V2SBrCl (P-3m1); r2SCAN+rVV10; max. atomic moment 2.40 μ_B; volume magnetization μ0M 0.00 T; ferromagnetic stabilization energy relative to the lowest competing magnetic order -145 meV per magnetic atom
BiAlIrO6 (P-31c); DFT (r2SCAN); ρ_calc 7.99 g/cm^3; atomisation energy per atom 4.94 eV per atom